## MoPt$_{4}$Rh$_{3}$ [No. 139]
WC results
mean density of states in a window of roughly ±0.2 eV centred on E$_{F}$: 1.275 states/eV per atom

## Cl$_{6}$Cu$_{2}$W [No. 146]
HSE06+D3(BJ) results
remark: doubtful: a missing or small moment may come from starting with too little spin, or none
calculated bandgap energy: 0.00 eV